Computed values

DFT-r2SCAN run on Ni15In4Si [P4/mmm] finished: average Bader charge of Ni = -0.18 e, average Bader charge of In = 0.55 e, average Bader charge of Si = 0.45 e